Crystal  Symmetry  Case  Theory  Remark  Result
full-Heusler ScNi2In  -  -  r²SCAN  not checked against measurements  electron-phonon coupling constant λ 0.340; transport electron-phonon coupling constant λ_tr 0.382; logarithmic average phonon energy ω_log 13.1 meV
hydroxylated wurtzite ZnO(0001), with 5.6 bridging OH per nm²  -  S atom (in C2H5S; bonded to C, and to 2 Zn of the surface) of the adsorbed product of the step OH* + EtSH → SEt* + H2O, coverage 0.92 per nm²  r2SCAN on r2SCAN+rVV10 geometries  the slab has an unscreened polarization field; the product may have lower forms  Bader charge of S (ground state) -0.54 e; Bader charge of S (with the core hole, counting its charge) -0.32 e; adsorbate's gain of Bader electrons with the core hole (which overstates the charge transfer) 0.37
the reaction Rh(chd)* → Rh(cyclo[CH2CHCHCHCHCH])* + H* on Rh(211)  -  chd: 1,3-cyclohexadiene  rev-vdW-DF2  -  C-H distance in the transition state (breaking bond) 1.46 Å; magnitude of the transition state's imaginary frequency (rigid slab) 746 cm-1; net Bader charge on the adsorbate in the transition state 0.00 e; zero-point correction to the forward barrier -0.13 eV
amorphous SiO2 with 4.1 OH per nm²  -  reaction Ru(dmbd)(CO)3 → Ru(dmbd)(CO)2* + CO (Ru(dmbd)(CO)3 = tricarbonyl(2,3-dimethylbutadiene)ruthenium) at a full inhibitor layer of trimethoxy(propyl)silane (bound by Si(nPr)(OMe)3 + H* → SiC5H13O2* + CH4O; 2.8 per nm²), 1.45 nm² cell  optB88-vdW//r2SCAN+rVV10  not checked against measurements; from a constrained structure, not a true saddle; one patch of a glass that a learned potential made; the slab has a lower form  transition-state energy (relative to the separated reactants) 4.12 eV; activation barrier (from the adsorbed state) 4.90 eV
Cu2Cd Laves phase  P63/mmc  -  HSE06  not checked against measurements  product ρλ of resistivity and mean free path (constant mean free path, along a) 8.45 ×10⁻¹⁶ Ω m²; product ρλ of resistivity and mean free path (constant mean free path, along c) 11.8 ×10⁻¹⁶ Ω m²; product ρλ of resistivity and mean free path (constant mean free path, averaged over directions) 9.33 ×10⁻¹⁶ Ω m²
intergranular diffusion of S along the Σ5 (210)[001] symmetrical tilt boundary in fcc Ag  -  -  PBEsol  the same calculation in r2SCAN missed its lab check; may depend on the cell's width  segregation energy from its most stable site in bulk Ag (negative if bound) -0.64 eV
amorphous mixed oxide of indium, gallium and zinc in the atomic proportions 4:2:3  -  O atom (bonded to 1 In, 2 Ga and 1 Zn; 3.24 Å from the defect) at an O vacancy holding one H (charge +1; as H on metal; the missing O was bonded to 3 In; nearest metals In at 2.0 Å, In at 2.2 Å, In at 2.2 Å, Ga at 3.0 Å and Zn at 3.1 Å)  r²SCAN  such values missed their lab check; a learned potential made the glass  quadrupole coupling C_Q of ¹⁷O -1.67 MHz; field-gradient asymmetry η 0.81
the gas-phase dissociation Y(iPr-fmd)⁺ → Y⁺ + iPr-fmd  -  iPr-fmd: N,N'-diisopropylformamidinato  ωB97M-V//ωB97X-D3(BJ)  not checked against measurements; a ground state's spin is unsure; spin-contaminated  dissociation energy at 0 K 5.75 eV
SiH2(NMe2)2 adsorbed on bare CoSi2(111), ending in a Si-Co-Si trilayer  -  0.91 intact molecules per nm²  r2SCAN+rVV10  partly dissociated, with a bond stretched by over 18%  deformation energy of the surface 0.30 eV; deformation energy of the adsorbate 4.67 eV; interaction energy of the deformed adsorbate and surface -7.37 eV; nonlocal dispersion term of the adsorption energy -0.75 eV
elementary step AlH2* + * → AlH* + H* on W(110)  -  -  rev-vdW-DF2  -  Al-H distance in the transition state (breaking bond) 2.13 Å; magnitude of the transition state's imaginary frequency (rigid slab) 497 cm-1; net Bader charge on the adsorbate in the transition state 0.29 e; zero-point correction to the forward barrier -0.06 eV
amorphous Al2O3 with 7.2 OH per nm²  -  reaction C2F3O2* + H* → CF3COOH at a full inhibitor layer of CF3COOH (bound by CF3COOH + OH* → C2O2F3* + H2O; 3.6 per nm²), 1.11 nm² cell  transition-state theory on HSE06-D3(BJ)//r2SCAN+rVV10  r2SCAN+rVV10 missed its lab check on layers' densities and losses; one patch of a glass that a learned potential made; the slab has a lower form  Arrhenius activation energy of the forward reaction (250 °C) 0.82 eV; log10 of the rate constant of the forward reaction in s⁻¹ (250 °C) 5.3; log10 of the reverse rate constant in s⁻¹ (250 °C) 12.6; Arrhenius activation energy of desorption of the gaseous product (250 °C) 0.68 eV; log10 of the rate constant of desorption of the gaseous product in s⁻¹ (250 °C) 10.9
monoclinic HfO2  P21/c  Co interstitial, μ_tot(q = -1) = 0 μB, μ_tot(q = -2) = 1 μB  r²SCAN  a lower electronic state was found; one charge is never the lowest (negative U); one charge would lose its carrier to a band; from an extrapolated curve; such values missed their lab check  relaxation energy (charge -2, from the geometry of charge -1) 1.73 eV
HfZrO4  Pc  He hopping between interstitial positions, an ordered alloy, path: the lowest for long-range travel within one plane, charge 0  r²SCAN  a rival form or path lies close; not checked against measurements  migration volume (positive if pressure raises the barrier) -2.1 Å³; slope of the migration barrier with tensile biaxial strain in the (001) plane 123 meV/%; slope of the migration barrier with tensile strain under uniaxial stress along [100] -1 meV/%
Ir/Ir(111), single adatom at an A-type step with alternating Ir and Si edge atoms  -  -  transition-state theory on r2SCAN+rVV10  this method missed its lab check on barriers; the added element's arrangement is assumed  rate per path of hopping along the step's foot (25 °C) 2e-10 s⁻¹; rate per path of hopping along the step's foot (100 °C) 5.7e-06 s⁻¹; rate per path of hopping along the step's foot (250 °C) 0.70 s⁻¹; rate per path of hopping along the step's foot (400 °C) 460 s⁻¹
Ta4N5  I4/m  -  rev-vdW-DF2  -  volume 11.2 Å³/atom
In-Zn-O in the amorphous phase (In:Zn at. ratio 1:5)  -  H atom (neighbours Zn at 1.67 Å (which has 4 O), Zn at 1.73 Å (4 O); nearest O at 2.18 and 2.38 Å) with the most spin in its sphere at interstitial H (charge 0; as H on metal; nearest metals Zn at 1.7 Å, Zn at 1.7 Å, Zn at 2.6 Å, Zn at 2.8 Å and Zn at 2.9 Å)  r²SCAN  a learned potential made the glass; this form is never the stable one in HSE06  isotropic ¹H hyperfine coupling 671 MHz; principal ¹H hyperfine value (smallest in size) 670 MHz; principal ¹H hyperfine value (middle in size) 670 MHz; principal ¹H hyperfine value (largest in size) 672 MHz